| Formula | Case | Theory | Remark | Result |
|---|---|---|---|---|
| α-cristobalite SiO2(101) with 4.9 Si-H per nm² | RuO4 adsorbed, 1.63 nm² cell | ωB97M-V//r²SCAN+rVV10 | not checked against measurements; a lower, reacted state exists | non-dissociative adsorption energy (negative if bound) -0.32 eV |
| bare TiN(100) surface | reaction Ru(tmm)(CO)3 → Ru(tmm)(CO)2* + CO* (Ru(tmm)(CO)3 = tricarbonyl(trimethylenemethane)ruthenium) at a full inhibitor layer of CF3C2H4SH (bound by CF3C2H4SH → C3H4SF3* + ½ H2; 5.6 per nm²), 1.78 nm² cell, gas at 10 Pa | transition-state theory on r²SCAN+rVV10 | not checked against measurements; from a constrained structure, not a true saddle; with estimated vibrations | log10 of the prefactor of the reaction from the adsorbed state in s⁻¹ at 250 °C 11.3; log10 of the rate constant from the adsorbed state in s⁻¹ at 250 °C -68.7 |
| bare Ru(0001) slab | reaction [C5H14NSi]* + HfCp2Me2 → Me* + [C5H14NSi]Hf(C5H5)2Me* (HfCp2Me2 = bis(cyclopentadienyl)dimethylhafnium) at a full inhibitor layer of (dimethylamino)trimethylsilane (bound by SiMe3(NMe2) → SiC5H14N* + ½ H2; 1.9 per nm²), 1.57 nm² cell | r²SCAN+rVV10 | not checked against measurements; from a constrained structure, not a true saddle | ΔE‡ relative to the separated reactants 0.68 eV; transition-state energy relative to the adsorbed state 1.31 eV |
| bare W(110) slab | Mo(C6H6)2 adsorbed on a full inhibitor layer of aniline (bound by aniline → C6H6N* + ½ H2; 2.7 per nm²), less one molecule per cell,, 1.48 nm² cell, gas at 10 Pa | transition-state theory on r²SCAN+rVV10 | not checked against measurements; a structure isn't fully relaxed; with estimated vibrations | log10 of the equilibrium fractional coverage by the intact molecule at 250 °C, ignoring reactions -0.9 |
| amorphous WO3 with an OH density of 4.1 nm⁻², as a model of native W oxide | reaction O-H* + Si(nPr)(OMe)3 → O-Si(nPr)(OMe)2* + MeOH (Si(nPr)(OMe)3 = trimethoxy(propyl)silane), 1.46 nm² cell, gas at 10 Pa | transition-state theory on r²SCAN+rVV10 | this method missed its lab check on sticking probabilities; a higher saddle may lie on the way; an approximate top, which may be no true saddle; one patch of a glass that a learned potential made; with estimated vibrations | log10 of the site-normalized net reaction rate in s⁻¹ at 150 °C, with competing channels neglected 0.5; log10 of the site-normalized net reaction rate in s⁻¹ at 250 °C, with competing channels neglected -0.5; log10 of the site-normalized net reaction rate in s⁻¹ at 350 °C, with competing channels neglected -1.1; log10 of the site-normalized net reaction rate in s⁻¹ at 450 °C, with competing channels neglected -1.6 |
| bare Mo(110) | tricarbonyl(cycloheptatriene)molybdenum adsorbed on a full inhibitor layer of acetic acid (bound by AcOH → C2H3O* + O* + ½ H2; 3.9 per nm²), less one molecule per cell,, 1.54 nm² cell | transition-state theory on r²SCAN+rVV10 | not checked against measurements; with estimated vibrations | Arrhenius activation energy E_a,des for desorption of the intact molecule, T = 250 °C 2.00 eV; log₁₀ of the Arrhenius prefactor for desorption of the intact molecule, in s⁻¹, at 250 °C 21.3; log10 of the rate coefficient for molecular desorption in s⁻¹ at 150 °C -2.5; log10 of the rate coefficient for molecular desorption in s⁻¹ at 250 °C 2.0; log10 of the rate coefficient for molecular desorption in s⁻¹ at 350 °C 5.1 |
| amorphous MoO3 with an OH density of 4.1 nm⁻², as a model of native Mo oxide | dicarbonyl(methylcyclopentadienyl)(nitrosyl)molybdenum adsorbed, 1.46 nm² cell | r²SCAN+rVV10 | not checked against measurements; one patch of a glass that a learned potential made | non-dissociative adsorption energy (negative if bound) -1.12 eV |
| aminated monoclinic HfO2(001), with 3.8 bridging NH2 and 3.8 bridging OH per nm² | reaction HfCl4 → HfCl3* + Cl*, 1.06 nm² cell, gas at 10 Pa | transition-state theory on HSE06-D3(BJ)//r²SCAN+rVV10 | r2SCAN+rVV10 missed its lab check on sticking probabilities; a lower path may exist; the slab has a lower form; with estimated vibrations | log10 of the rate constant from the adsorbed state in s⁻¹ at 250 °C -3.8 |
| amorphous Si3N4 film surface with NH2 and NH site densities of 4.3 and 4.3 nm⁻², respectively | reaction C4H11O3Si* + H2 → Si(nBu)(OH)3 + H* at a full inhibitor layer of butyltrihydroxysilane (bound by Si(nBu)(OH)3 + NH2* → SiC4H11O3* + NH3; 3.4 per nm²), 1.16 nm² cell, gas at 10 Pa | transition-state theory on ωB97M-V//r²SCAN+rVV10 | r2SCAN+rVV10 missed its lab check on layers' densities and losses; its edge-sharing tetrahedra may be unusually reactive; one patch of a glass that a learned potential made; the slab has a lower form | E_a(from adsorbed state, 250 °C) in the Arrhenius rate law 2.99 eV; log10 of the rate constant from the adsorbed state in s⁻¹ at 250 °C -18.1; log10(k_−1/s⁻¹) for the reverse step at 250 °C -3.1; −k_B d ln k_des/d(1/T) of the gaseous product at 250 °C 1.16 eV; log10(k_des/s⁻¹) of the gaseous product at 250 °C 9.2; log10 of the fraction of impinging molecules that react at 250 °C -31.7 |
| amorphous Ta2O5 with 4.7 OH/nm² | reaction O-H* + Ru(EtCp)(dmpd) → O-Ru(EtCp)* + Hdmpd (Ru(EtCp)(dmpd) = (2,4-dimethylpentadienyl)(ethylcyclopentadienyl)ruthenium), 1.27 nm² cell, gas at 10 Pa | transition-state theory on r²SCAN+rVV10 | not checked against measurements; one patch of a glass that a learned potential made; the slab has a lower form | log₁₀ of the Arrhenius prefactor for desorption of the gaseous reaction product, in s⁻¹, at 250 °C 20.1; log10(k_des/s⁻¹) of the gaseous product at 250 °C 2.1 |
| amorphous RuO2 film on Ru(0001) bearing 3.8 OH/nm² (model of the native oxide on Ru) | tetrakis(dimethylamido)hafnium adsorbed on a full inhibitor layer of butanethiol (bound by BuSH + OH* → C4H9S* + H2O; 3.8 per nm²), less one molecule per cell,, 1.57 nm² cell | optB88-vdW//r²SCAN+rVV10 | not checked against measurements; includes a rearrangement of the surface; its electronic state is in doubt; one patch of a glass that a learned potential made; the reference layer relaxed to a lower form | non-dissociative adsorption energy (negative if bound) -1.44 eV |
| bare Cu(110) slab | HfCl4 adsorbed on a full inhibitor layer of aniline (bound by aniline → C6H6N* + ½ H2; 3.7 per nm²), less one molecule per cell,, 1.08 nm² cell, gas at 10 Pa | transition-state theory on r²SCAN+rVV10 | not checked against measurements; with estimated vibrations | log10 of the equilibrium fractional coverage by the intact molecule at 250 °C, ignoring reactions 0.0 |
| uncovered WC(0001) terminated by W | reaction Ru(dmbd)(CO)3 → C9H9O3Ru* + H* (by C-H scission; Ru(dmbd)(CO)3 = tricarbonyl(2,3-dimethylbutadiene)ruthenium), 0.88 nm² cell, gas at 10 Pa | transition-state theory on r²SCAN+rVV10 | this method missed its lab check on sticking probabilities; a lower path may exist; crowded by its periodic images; with estimated vibrations | log10 of the site-normalized net reaction rate in s⁻¹ at 150 °C, with competing channels neglected 4.1; log10 of the site-normalized net reaction rate in s⁻¹ at 250 °C, with competing channels neglected 4.1; log10 of the site-normalized net reaction rate in s⁻¹ at 350 °C, with competing channels neglected 4.1; log10 of the site-normalized net reaction rate in s⁻¹ at 450 °C, with competing channels neglected 4.1 |
| wurtzite CoO(0001) with 5.7 bridging OH per nm² (a model of cobalt's native oxide) | MoO2Cl2 adsorbed on a full inhibitor layer of aniline (bound by aniline + OH* → C6H6N* + H2O; 3.6 per nm²), 1.40 nm² cell | optB88-vdW//r²SCAN+rVV10 | not checked against measurements; includes a rearrangement of the surface; this method nearly closes the oxide's gap | non-dissociative adsorption energy (negative if bound) -2.09 eV |
| SiC (4H polytype, (0001) surface, one OH bound to each top Si) | tricarbonyl(2,3-dimethylbutadiene)ruthenium adsorbed, 0.98 nm² cell | transition-state theory on optB88-vdW//r²SCAN+rVV10 | not checked against measurements; on the hexagonally stacked one of this polytype's two terraces | log10 of the rate coefficient for molecular desorption in s⁻¹ at 150 °C 10.4; log10 of the rate coefficient for molecular desorption in s⁻¹ at 250 °C 11.8; log10 of the rate coefficient for molecular desorption in s⁻¹ at 350 °C 12.8 |
| pristine Si–Co–Si trilayer-terminated CoSi2(111) | reaction Ru(tmm)(CO)3 → Ru(tmm)(CO)2* + CO* (with further changes of bonds; Ru(tmm)(CO)3 = tricarbonyl(trimethylenemethane)ruthenium), 1.10 nm² cell, gas at 10 Pa | transition-state theory on rev-vdW-DF2//r²SCAN+rVV10 | this method missed its lab check on sticking probabilities; a higher saddle may lie on the way; a lower path may exist; a lower, reacted state exists; other bonds change too | log10(k_−1/s⁻¹) for the reverse step at 250 °C 3.4 |